LDA gives a neutral V_Pd center in PdSeS (Pca2₁) (24-atom simulation cell, with respect to the elemental phases) (remark: doubtful: it includes the strain energy of another functional's geometry) a formation energy of 1.89 eV.
MACE-MPA-0 (machine-learned potential) gives a neutral Sn_Ge center (site 1 of 6) in SnSiGe₂ (P3m1) (36-atom simulation cell, with respect to the elemental phases) a formation energy of 0.09 eV.
PET-MAD-S 1.6 (machine-learned potential) predicts that a neutral V_Bi center in BiRbTe₂ (P6₃/mmc) (32-atom simulation cell, with respect to the elemental phases) has a formation energy of 3.33 eV.
optB88-vdW gives a neutral V_S center (next to 3 Mo) in MoWS₂Se₂ (P3m1) (24-atom simulation cell, with respect to the elemental phases) (remark: doubtful: it includes the strain energy of another functional's geometry) a formation energy of 3.27 eV.
PBEsol gives a neutral V_Si center in SnSi₃C₄ (P4̄3m) (32-atom simulation cell, with respect to the elemental phases) a formation energy of 7.58 eV.
PET-OMAD-S (machine-learned potential) gives a neutral Ruᵢ center in marcasite-type ruthenium diantimonide (Sb-rich limit, 24-atom supercell) a formation energy of 2.67 eV.
PBEsol predicts that a neutral V_S center (site 2 of 5) in Zn₄CdS₅ (Cm) (30-atom simulation cell, with respect to the elemental phases) has a formation energy of 3.77 eV.
r2SCAN gives a neutral V_P center in NbSiP (P4/nmm) (24-atom simulation cell, with respect to the elemental phases) (remark: doubtful: it includes the strain energy of another functional's geometry) a formation energy of 2.38 eV.
LDA gives a neutral V_Sn center (site 1 of 2) in Sn₃GeO₈ (Immm) (24-atom simulation cell, with respect to the elemental phases) (remark: doubtful: it includes the strain energy of another functional's geometry) a formation energy of 12.98 eV.
PBEsol predicts that a neutral Ti-on-Nb antisite in TiNbCo4 (F-43m) (24-atom cell, from the pure elements) has a formation energy of -0.42 eV.
SevenNet-0 (machine-learned potential) predicts that a neutral In_Al center (site 2 of 2) in Al₂GaIn₃N₆ (P3m1) (36-atom simulation cell, with respect to the elemental phases) has a formation energy of 2.41 eV.
PBEsol gives a neutral Ge vacancy (next to 2 Ge and 2 Si) in Si2GeSn (Cm) (36-atom cell, from the pure elements) (remark: doubtful: it includes the strain energy of another functional's geometry) a formation energy of 2.86 eV.
r2SCAN predicts that a neutral V_Al center (site 1 of 2) in NbTaAl₂O₈ (Cm) (36-atom simulation cell, with respect to the elemental phases) has a formation energy of 13.67 eV.
MACE-MPA-0 (machine-learned potential) predicts that a neutral Oᵢ center in WC-type niobium nitride (P6̄m2) (Nb-rich limit, 36-atom supercell) has a formation energy of 1.50 eV.
LAK predicts that a neutral V_Ir center in Ir₂RuSi₆ (P3̄m1) (36-atom simulation cell, with respect to the elemental phases) (remark: doubtful: it includes the strain energy of another functional's geometry) has a formation energy of 2.28 eV.
PBEsol gives a neutral V_Ag center in AgKTe (P4/nmm) (24-atom simulation cell, with respect to the elemental phases) a formation energy of 0.44 eV.
PBEsol predicts that a neutral N vacancy (next to 1 Ge and 3 Si) in GeSi2N4 (Imma) (28-atom cell, from the pure elements) has a formation energy of 4.35 eV.
PBE gives a neutral Ni vacancy (next to 2 Fe, 8 Ni and 2 Os) in OsFeNi6 (C2/m) (32-atom cell, from the pure elements) a formation energy of 1.55 eV.
RPBE gives a neutral V_Al center in AlInO₃ (R32) (40-atom simulation cell, with respect to the elemental phases) (remark: doubtful: it includes the strain energy of another functional's geometry) a formation energy of 11.08 eV.
PBEsol gives a neutral V_O center (site 1 of 2) in GaAl₃O₆ (R3) (40-atom simulation cell, with respect to the elemental phases) a formation energy of 6.68 eV.
PBE gives a neutral V_N center (site 2 of 8) in SnGe₃Si₂N₈ (Pm) (28-atom simulation cell, with respect to the elemental phases) (remark: doubtful: it includes the strain energy of another functional's geometry) a formation energy of 1.45 eV.
PBEsol gives a neutral Zr_Ni center in Ni₂Zr (Fd3̄m) (Ni-rich limit, 24-atom supercell) (remark: doubtful: it includes the strain energy of another functional's geometry) a formation energy of 1.56 eV.
PBE predicts that a neutral V_N center (next to 6 In) in InScN₂ (R3̄m) (32-atom simulation cell, with respect to the elemental phases) (remark: doubtful) has a formation energy of 1.21 eV.
PW91 gives a neutral W_Si center (site 1 of 2) in WSiC₂ (P3m1) (32-atom simulation cell, with respect to the elemental phases) (remark: doubtful: it includes the strain energy of another functional's geometry) a formation energy of 2.37 eV.